Q: What does DFT (r2SCAN) give for tetragonal ordered In0.2Al0.8Sb [I-4m2]?
A: The m_h* (harmonic average over directions) is 0.187 m_0.

Task: estimate the DFT-LDA result for triclinic CuLiMgSiSTe3 [P1].
Answer: m_h* (harmonic average over directions) 0.381 m_0 and mixing enthalpy with respect to Cm MgCu2SiSTe3 and Cm MgLi2SiSTe3 0.365 meV/atom

Q: What does DFT (r2SCAN) give for monoclinic AgCuK4Sb2 [C2/m]?
A: The m_h* (harmonic average over directions) is 1.425 m_0, the Hill-averaged shear modulus G_H is 9.27 GPa, the Hill Young's modulus E_H is 24.00 GPa, the mixing enthalpy with respect to Cmcm K2AgSb and Cmcm K2CuSb is 1.326 meV/atom, the Poisson's ratio (Hill) is 0.294 and the v_L (polycrystal) is 2.991 km s⁻¹.

Q: What does PBEsol+D3(BJ) give for monoclinic Ga6Se5S [Cm]?
A: The m_h* (harmonic average over directions) is 0.272 m_0.